Calculations on the Ti_{Hf}-Zr_{Hf} complex in monoclinic hafnium dioxide (charge -1, spin 1/2, about C1 symmetry, nucleus: Hf with 7 O at 2.04 to 2.29 Å, 3.22 Å from the atom with the most spin) with r2SCAN on HSE06 geometries (remark: hardly checked against measurements for such a metal; the isotropic part lacks core polarization) yield a Hf-177 isotropic HFCC of 2.82 MHz and a dipolar ¹⁷⁷Hf hyperfine coupling constant T (A∥ = a_iso + 2T) of 0.15 MHz.